Simulation summary

compound; space group; method; ρ_calc [g/cm³]; energy above the convex hull of competing phases [meV per atom]; electronic density of states at the Fermi level N(E_F) [per eV per atom]
NdRhSi3; I4mm; DFT-r2SCAN; 6.28; -25; 0.32